Crystal  Case  Method  Remark  Result
Pca21-phase HfO$_{2}$ doped with 6.25% La and 6.25% Gd (cation-site basis) and containing 3.12% compensating O vacancies (O-site basis)  σ = 0, Hf$_{28}$La$_{2}$Gd$_{2}$O$_{62}$ SQS (one configuration), homogeneous P reversal through Pbcm, O anions traversing the metal planes  r²SCAN+rVV10  4f levels left out  volume per cation site (at the transition state) 33.73 Å³; theoretical band gap (at the transition state) 4.00 eV
antipolar orthorhombic (Pbca) Hf$_{0.5}$Zr$_{0.5}$O$_{2}$ co-doped with 12.5 cat.% La and 12.5 cat.% Ta  zero pressure, one Hf$_{12}$Zr$_{12}$La$_{4}$Ta$_{4}$O$_{64}$ SQS  r²SCAN+rVV10  -  volume per cation site 34.39 Å³
ZnO, layered hexagonal structure, planar layers (constrained)  epitaxially strained to the (0001) plane of the wurtzite phase at -3% biaxial strain  r²SCAN+rVV10  -  volume per cation site 21.52 Å³; c/a ratio 1.623; mean in-plane stress (positive if tensile) -40.0 GPa
P42/nmc-phase ZrO$_{2}$ with 12.5% Al and 6.25% Ge cation substitution, compensated by vacancies on 3.12% of the O sites  zero pressure, one Zr$_{26}$Al$_{4}$Ge$_{2}$O$_{62}$ SQS  r²SCAN+rVV10  the tetragonal cell is distorted, and is tetragonal only on average  volume per cation site 32.88 Å³
hexagonal AlN (layered, sheets fixed flat) with an average Sc cation-site occupancy of 16.7% and the dopants limited to every second layer perpendicular to c  Al$_{40}$Sc$_{8}$N$_{48}$ supercell, cell shape and volume relaxed to zero stress  r²SCAN+rVV10  -  volume per cation site 20.61 Å³; c/a ratio 1.253
P42/nmc-phase Hf$_{0.5}$Zr$_{0.5}$O$_{2}$ with 6.25% Al and 6.25% Sc cation substitution, compensated by vacancies on 3.12% of the O sites  zero pressure, one Hf$_{14}$Zr$_{14}$Al$_{2}$Sc$_{2}$O$_{62}$ SQS  r²SCAN+rVV10  the tetragonal cell is distorted, and is tetragonal only on average  volume per cation site 33.04 Å³
wurtzite-structure AlN with 6.25% cation-site occupancy by zirconium and 2.08% charge-compensating metal-site vacancies  (0001) film, in-plane biaxial strain -2%, a single quasi-random Al$_{44}$Zr$_{3}$N$_{48}$ configuration  r²SCAN+rVV10  -  volume per cation site 20.72 Å³; c/a ratio 1.628; mean internal parameter u 0.3808; mean in-plane stress (positive if tensile) -9.3 GPa
Mg-Zr co-doped wurtzite GaN with 25% Mg and 25% Zr on the cation sites  zero pressure, one Ga$_{24}$Mg$_{12}$Zr$_{12}$N$_{48}$ SQS  r²SCAN+rVV10  -  volume per cation site 25.21 Å³; c/a ratio 1.544; mean internal parameter u 0.3917
Pca2₁ ZrO$_{2}$ with Ce on 12.5% of the cation sites, clustered on neighbouring sites  homogeneous switching, Pca2_1 → Pbcm → Pca2_1 with O crossing the cation planes, stress-free Zr$_{28}$Ce$_{4}$O$_{64}$ cell  r²SCAN+rVV10  -  volume per cation site (at the transition state) 33.96 Å³; theoretical band gap (at the transition state) 2.31 eV
orthorhombic antipolar Hf$_{0.5}$Zr$_{0.5}$O$_{2}$ (space group No. 61, Pbca) containing yttrium on 6.25% of its cation sites and charge-balancing oxygen vacancies on 1.56% of its O sites  film constrained in plane to the (111) net of the polar phase, biaxially strained by 0%, own lowest-energy orientation, alloy modeled by one Hf$_{15}$Zr$_{15}$Y$_{2}$O$_{63}$ SQS  r²SCAN+rVV10  -  volume per cation site 33.67 Å³; mean in-plane stress (positive if tensile) 0.4 GPa
nonpolar Pbcn phase of Hf$_{0.5}$Zr$_{0.5}$O$_{2}$ with 6.25% cation-site Gd and 3.12% anion-site F substitution  zero pressure, one Hf$_{15}$Zr$_{15}$Gd$_{2}$O$_{62}$F$_{2}$ SQS  r²SCAN+rVV10  -  volume per cation site 36.95 Å³
La-doped wurtzite Al$_{0.67}$Sc$_{0.33}$N with La on 8.33% of cation sites  (0001) film, in-plane biaxial strain -1%, a single quasi-random Al$_{28}$Sc$_{16}$La$_{4}$N$_{48}$ configuration  r²SCAN+rVV10  -  volume per cation site 24.25 Å³; c/a ratio 1.564; mean internal parameter u 0.3914; mean in-plane stress (positive if tensile) -2.6 GPa